Simulation summary

Q: What does DFT (r2SCAN) give for Mg6Ni16As7 in Fm-3m, #225?
A: The net spin moment is 0.00 μB/atom.

Task: estimate the DFT (r2SCAN) result for Lu3Si6N11 in P4bm, #100.
Answer: net spin moment 0.00 μB/atom

Q: What does PBE0 give for Cs2Rb3Sr2Ta2O8F3 in C2/m?
A: The net spin moment is 0.00 μB/atom.

Q: What does r2SCAN+U give for Ca2AlV2O9 in P21/m (remark: the magnetic order is undecided)?
A: The net spin moment is 0.00 μB/atom.